{"compound": "Si–Rh pair (neutral atoms, isolated)", "system": "lowest-energy state found, with respect to the isolated atoms", "method": "scalar-relativistic MP2", "remark": "not checked against measurements", "interaction energy (0.5 Å apart) [eV]": 1177.5, "interaction energy (0.6 Å apart) [eV]": 671.8, "interaction energy (0.7 Å apart) [eV]": 406.8, "interaction energy (0.8 Å apart) [eV]": 253.5, "interaction energy (0.9 Å apart) [eV]": 157.8, "interaction energy (1 Å apart) [eV]": 95.65}
{"compound": "zinc-blende cadmium sulfide", "space_group": "F4̄3m", "system": "In at the Cd position", "method": "DD-RSH-CAM", "remark": "a further charge may be stable; this method missed its lab check", "highest stable charge [e]": 1, "lowest stable charge [e]": 0.00}
{"compound": "gaseous AlMe(CF3)", "system": "name: methyl(trifluoromethyl)aluminium", "method": "ωB97X-D3(BJ)", "zero-point energy [eV]": 1.325}
{"compound": "reaction Rh(MeCp)(chd)* → Rh(MeCp)* + chd* on Rh(211)", "system": "chd: 1,3-cyclohexadiene", "method": "harmonic transition-state theory on optB88-vdW//rev-vdW-DF2", "remark": "the same calculation in rev-vdW-DF2 missed its lab check on barriers; DFT didn't follow the whole path", "log10 of the forward rate constant in s⁻¹ (200 °C)": 12.3, "log10 of the forward rate constant in s⁻¹ (300 °C)": 12.4, "log10 of the forward rate constant in s⁻¹ (400 °C)": 12.5, "log10 of the backward rate constant in s⁻¹ (300 °C, per site at unit coverages)": -6.8, "log10 of the reaction probability per collision from the gas (300 °C)": 0.0}
{"compound": "amorphous HfO2 with 6.7 OH per nm²", "system": "reaction C4H12NSi* + H2O → C4H13NOSi + H* at a full inhibitor layer of bis(dimethylamino)dimethylsilane (bound by SiMe2(NMe2)2 + H* → SiC4H12N* + C2H7N; 1.7 per nm²), 1.19 nm² cell", "method": "HSE06-D3(BJ)//r²SCAN+rVV10", "remark": "r2SCAN+rVV10 missed its lab check on layers' densities and losses; one patch of a glass that a learned potential made", "reaction energy (from the separated reactants to the adsorbed products) [eV]": 0.48, "reaction energy (from the separated reactants to the separated products) [eV]": 1.14, "desorption energy of the gaseous product [eV]": 0.66}
{"compound": "gas-phase reaction ReCp(CO)2(CNMe) → ReCp(CO)(CNMe) + CO", "system": "CNMe: methyl isocyanide", "method": "ωB97M(2)//PBE0-D3(BJ)", "remark": "not checked against measurements; a ground state's spin is unsure", "bond dissociation enthalpy at 298 K [kJ/mol]": 296.1}
{"compound": "HfO₂/nitrided-SiO₂ gate stack on Si(001)", "system": "O atom (bonded to 2 Si at 1.65 to 1.69 Å with an angle of 153°; 2.8 Å from the defect's centre; 1.0 Å into the amorphous SiO2 from the Si/SiO2 interface at the channel's upper face) at a Si dangling bond (backed by three Si) (charge +1; 1.3 Å into the Si from the Si/SiO2 interface at the channel's upper face) in a stack", "method": "hybrid DFT (HSE06)", "remark": "one small model of the interface", "intrinsic-atomic-orbital (IAO) charge of O (ground state) [e]": -0.89}
{"compound": "inward diffusion of H at the Pt(111) surface", "system": "the most weakly bound atom of an adsorbed layer of 14.8 H atoms/nm² (7 per cell), with the others left on the surface, from its most stable site on the surface to that up to 2.15 Å deep, no tunneling", "method": "r²SCAN+rVV10 + harmonic transition-state theory on rescaled rev-vdW-DF2 geometries and vibrations", "remark": "not checked against measurements", "log10 of the rate constant in s⁻¹ (200 °C)": 2.7, "log10 of the rate constant in s⁻¹ (300 °C)": 4.5, "log10 of the rate constant in s⁻¹ (400 °C)": 5.7}
{"compound": "the gas-phase reaction Ni(dmamp)2 + H2 → NiH(dmamp) + Hdmamp", "system": "dmamp: 1-dimethylamino-2-methyl-2-propoxo", "method": "PBE0-D3(BJ)", "remark": "not checked against measurements; a ground state's spin is unsure", "reaction enthalpy at 298 K [kJ/mol]": 139.6, "reaction entropy at 298 K and 1 bar [J/(mol K)]": 128}
{"compound": "BaNb₄O₆", "space_group": "P4/mmm", "system": "r2SCAN-relaxed structure", "method": "HSE06 + Boltzmann transport with a constant mean free path", "remark": "the same calculation in r2SCAN missed its lab check", "ordinary weak-field Hall coefficient at 295 K (negative if electron-like) (field along a) [×10⁻¹⁰ m³/C]": -2.56, "ordinary weak-field Hall coefficient at 295 K (negative if electron-like) (field along c) [×10⁻¹⁰ m³/C]": -0.894, "ordinary weak-field Hall coefficient at 295 K (negative if electron-like) (averaged over directions) [×10⁻¹⁰ m³/C]": -2.00}
{"compound": "complex of one Hf-site La dopant and one O vacancy at the (011)-oriented head-to-tail 90° domain wall of polar orthorhombic Hf₀.₅Zr₀.₅O₂ (Pca21)", "system": "a twin that exchanges b and c, by the operation (a,c,b), cations ordered in planes that alternate along a, charge +1, defect at (0, 0, 0) and (0.25, -0.25, -0.25) of the non-polar parent's cell, 3-fold O site, one defect per 75 Å² of wall", "method": "r²SCAN+rVV10", "remark": "not checked against measurements; the periodic cell distorts the wall's potential step; uncorrected for its images' field, which can attract the wall", "size of its energy difference between the two domains [eV]": 0.000}
{"compound": "Hf₂Ni", "space_group": "I4/mcm", "system": "r2SCAN-relaxed structure", "method": "r²SCAN + Boltzmann transport with a constant mean free path", "remark": "not checked against measurements", "transverse orbital magnetoresistance Δρ/ρ (averaged over three axes, with field times mean free path at 100 T nm) [%]": 4.4, "transverse orbital magnetoresistance Δρ/ρ (averaged over three axes, with field times mean free path at 1000 T nm) [%]": 120, "longitudinal orbital magnetoresistance Δρ/ρ (averaged over three axes, with field times mean free path at 100 T nm) [%]": 2.3, "longitudinal orbital magnetoresistance Δρ/ρ (averaged over three axes, with field times mean free path at 1000 T nm) [%]": 40}
{"compound": "bare RuAl(110)", "system": "Br atom (bonded to Si, and to Ru of the surface; one of 2 alike) of intact adsorbed SiBr4, coverage 1.00 per nm²", "method": "RPBE ΔSCF on r²SCAN+rVV10 geometries", "remark": "not checked against measurements; at best metastable, as a reacted form is lower", "core-level Br 3d5/2 binding-energy shift (relative to Br bonded to Si in gaseous SiBr4, after adding the adsorbate-free surface's work function) [eV]": -1.46}
{"compound": "wurtzite GaN", "space_group": "P63mc", "system": "Ti on Ga's site, charge 0, spin 1/2, about Cs symmetry, nucleus: Ga with 4 N at 1.94 to 1.96 Å, 3.23 Å from the atom with the most spin, mean of 2 alike", "method": "PBEsol on HSE06 geometries", "net spin on the atom (in its Voronoi cell) [electrons]": 0.008}
{"compound": "cubic aluminum phosphide", "system": "W at the Al position, charge state +1, 2 unpaired electrons, free-carrier scattering neglected, defect concentration 1 × 10²⁰ cm⁻³", "method": "HSE06 (partly with r²SCAN force constants) + T-matrix and Boltzmann transport", "remark": "the same calculation in r2SCAN missed its lab check on dopants that give free carriers; the defect's scattering is probably a little low; leaves out scattering by the defect's spin or reorientation", "lattice thermal conductivity at 300 K (with only the defect's force-constant change) [W/(m K)]": 84.1}
{"compound": "a single Mo adatom on Cu(110) under 1.5% of biaxial compression", "method": "RPBE", "remark": "the same calculation in r2SCAN+rVV10 missed its lab check on metal adatoms; the adatom is metastable, as it's lower once it enters or rearranges the surface; functionals disagree on its spin", "adsorption energy from the free atom (negative if bound) [eV]": -2.555}
{"compound": "YAu2", "space_group": "I4/mmm", "method": "DFT (PBEsol)", "remark": "not checked against measurements", "squared Drude plasma energy (along a) [eV²]": 23.5, "squared Drude plasma energy (along c) [eV²]": 24.2}
{"compound": "Ga dangling bond (backed by three N) with added Cl near the interface of Al2O3 on Al0.25Ga0.75N(0001)", "system": "distance from interface 1 0.8 Å, within Al₀.₂₅Ga₀.₇₅N, (0001) Ga-face in contact with Al₂O₃", "method": "HISS", "remark": "one site in one model; the site was built around H, so may be tight; a lower structure may be missing; not checked against measurements", "passivation reaction energy (negative if exothermic) exchanging atoms with Cl2 molecules (Fermi level at mid-gap of Al0.25Ga0.75N) [eV]": -0.69, "passivation reaction energy (negative if exothermic) from HCl, releasing 1/2 H2 (Fermi level at mid-gap of Al0.25Ga0.75N) [eV]": 0.33}
{"compound": "CH₃CH₂CH₃* → CH₃CH₂CH₂* + H* on Al/Rh-terminated RhAl(110)", "method": "harmonic transition-state theory on optB88-vdW//rev-vdW-DF2", "remark": "the same calculation in rev-vdW-DF2 missed its lab check on barriers", "log10 of the forward rate constant in s⁻¹ (200 °C)": 3.3, "log10 of the forward rate constant in s⁻¹ (300 °C)": 4.9, "log10 of the forward rate constant in s⁻¹ (400 °C)": 6.0, "log10 of the backward rate constant in s⁻¹ (300 °C, per site at unit coverages)": 8.2, "log10 of the reaction probability per collision from the gas (300 °C)": -6.8}
{"compound": "Ni/Si-terminated NiSi(111) with adsorbed CH₃CH₂CH₂N(CH₃)CH₃", "method": "detailed balance with unit sticking on rev-vdW-DF2", "remark": "this method missed its lab check on binding energies", "log10 of the desorption rate constant in s⁻¹ (200 °C)": 3.8, "log10 of the desorption rate constant in s⁻¹ (300 °C)": 6.3, "log10 of the desorption rate constant in s⁻¹ (400 °C)": 8.0}
{"compound": "antiperovskite La₃AlC", "system": "r2SCAN-relaxed structure", "method": "DFT (r2SCAN)", "product ρλ of resistivity and mean free path (constant mean free path) [×10⁻¹⁶ Ω m²]": 31.9}
{"compound": "Si(110) surface with H termination", "system": "reaction GeH4(g) + H* → GeH3* + H2(g) (exchange with a surface group; the molecule's Ge atom gives one of its own H atoms to the leaving group, and takes the surface's) at a surface Si atom, surface cell area 1.25 nm²", "method": "transition-state theory on ωB97M-V//r²SCAN+rVV10", "remark": "not checked against measurements", "log10 of the rate of crossing the barrier in s⁻¹ (from the gas at 1 Torr, per free site, 400 °C)": -10.1, "log10 of the rate of crossing the barrier in s⁻¹ (from the gas at 1 Torr, per free site, 600 °C)": -6.5, "log10 of the rate of crossing the barrier in s⁻¹ (from the gas at 1 Torr, per free site, 800 °C)": -4.2, "log10 of the rate of crossing the barrier in s⁻¹ (from the gas at 1 Torr, per free site, 1000 °C)": -2.5}
{"compound": "the gas-phase dissociation Rh(NMe2)⁺ → Rh + NMe2⁺", "method": "ωB97M-V//ωB97X-D3(BJ)", "remark": "not checked against measurements; a ground state's spin is unsure; an atom's spin-orbit lowering may be too small; the ion is taken intact, though it has a lower isomer", "dissociation energy at 0 K [eV]": 4.39}
{"compound": "interstitial oxygen in amorphous indium zinc oxide (In:Zn = 1:1)", "system": "at a site where it rests at charge 0 as a peroxide ion, with O bonded to Zn at 2.04 Å, In at 2.21 Å, Zn at 2.27 Å, and O bonded to Zn at 2.07 Å, In at 2.17 Å, Zn at 2.28 Å", "method": "DFT (r2SCAN)", "remark": "a learned potential made the glass; not checked against measurements, and a related check on crystals missed; one site in one model; in a larger cell the conduction band may take its electrons", "transition level above valence band (0/-2) [eV]": 0.51}
{"compound": "V₂CAs", "space_group": "P6₃/mmc", "system": "r2SCAN-relaxed structure", "method": "PBEsol + Boltzmann transport with a constant mean free path", "remark": "not checked against measurements", "transverse orbital magnetoresistance Δρ/ρ (averaged over three axes, with field times mean free path at 100 T nm) [%]": 0.80, "transverse orbital magnetoresistance Δρ/ρ (averaged over three axes, with field times mean free path at 1000 T nm) [%]": 26, "longitudinal orbital magnetoresistance Δρ/ρ (averaged over three axes, with field times mean free path at 100 T nm) [%]": 0.42, "longitudinal orbital magnetoresistance Δρ/ρ (averaged over three axes, with field times mean free path at 1000 T nm) [%]": 12}
{"compound": "CaCu5-type LaCu5", "space_group": "P6/mmm", "method": "r²SCAN + SOC + Boltzmann transport", "remark": "the same calculation in r2SCAN missed its lab check; the phonons aren't converged", "phonon-limited resistivity at 295 K (along a) [μΩ cm]": 34.4, "phonon-limited resistivity at 295 K (along c) [μΩ cm]": 15.4, "phonon-limited resistivity at 295 K (averaged over directions) [μΩ cm]": 24.4}
{"compound": "amorphous InGaZnO₄ generated with a cooling rate of 270 K/ps", "system": "Zn atom (bonded to 4 O; 3.95 Å from the defect) at an O vacancy holding one H (charge -1; as H on metal; the missing O was bonded to 2 In and 2 Ga; nearest metals Ga at 2.1 Å, In at 2.4 Å, Ga at 2.4 Å, In at 2.8 Å and In at 3.2 Å)", "method": "DFT (r2SCAN)", "remark": "such values missed their lab check; a learned potential made the glass; it may ionize in a larger cell; metals trap two of the electrons, and in HSE06 such forms are almost never as stable as charge +1; includes a lasting rearrangement of the glass", "quadrupole coupling C_Q of ⁶⁷Zn [MHz]": 7.1, "field-gradient asymmetry η": 0.53}
{"compound": "amorphous SiO₂ with 4.1 OH groups per square nanometer", "system": "reaction O-H* + SiMe3(NEt2) → O-SiMe3* + HNEt2 (first ligand exchange), surface cell area 1.45 nm²", "method": "ωB97M-V//r²SCAN+rVV10 with a CCSD(T) cluster correction", "remark": "r2SCAN+rVV10 missed its lab check on barriers; a higher saddle may lie on the way; one patch of a glass that a learned potential made; the reference surface relaxed to a lower form; the saddle covers only a later part of the step", "activation barrier (from the start of the path) [eV]": 0.54, "transition-state energy (relative to the separated reactants) [eV]": -0.67, "reverse barrier (from the adsorbed products) [eV]": 0.94, "overall barrier (largest rise from any state to a later one, desorption included) [eV]": 0.61}
{"compound": "(001) rs-SrO/rs-BaO SL", "system": "period of 1 + 1 cation planes, relaxed to zero stress, P4mm symmetry, axes a_pc ≤ b_pc", "method": "DFT (PBEsol)", "remark": "not checked against measurements; functionals disagree on whether it's polar", "mean polar displacement of Sr along a [Å]": 0.000, "mean polar displacement of Sr along b [Å]": 0.000, "mean polar displacement of Sr along c [Å]": 0.146}
{"compound": "gaseous BCl2(OEt)⁺", "system": "doublet, cation of: dichloro(ethoxy)borane", "method": "ωB97X-D3(BJ)", "B-Cl distance (center to ligand) [Å]": 1.700, "B-O distance [Å]": 1.445, "Cl-B-Cl angle [degrees]": 130, "Cl-B-O angle [degrees]": 115}
{"compound": "an N vacancy near the interface of SiO2 on Si3N4", "system": "6.2 Å into the amorphous Si3N4 from interface 2, at a site bonded to 3 Si", "method": "hybrid DFT (HSE06)", "remark": "one site in one model; a metastable level; the glass itself may hold the carrier; a nearby site is lower; a lower state of another sort isn't counted; this method missed its lab check; includes rebonding", "vertical level above valence band of amorphous Si3N4 (charge +2 to +1) [eV]": 2.59, "relaxation energy after the vertical transition (charge +2 to +1) [eV]": 2.06, "mass-weighted displacement ΔQ between the charge states (+2/+1) [amu^½ Å]": 11.8}
{"compound": "S-site Y in free-standing 2H-MoS₂ single layer", "method": "r²SCAN+rVV10", "remark": "not checked against measurements", "formation energy when neutral (from hcp Y and α-S) [eV]": 1.23}